Computed values

Q: What does r2SCAN+rVV10 give for Ba3GeSe4 (space group Pmn21) (remark: has imaginary modes; without LO-TO splitting)?
A: The highest Γ-point phonon frequency is 204 cm⁻¹.

Task: estimate the r2SCAN result for La2AuO4 (space group Cmce) (remark: has imaginary modes; without LO-TO splitting).
Answer: highest Γ-point phonon frequency 522 cm⁻¹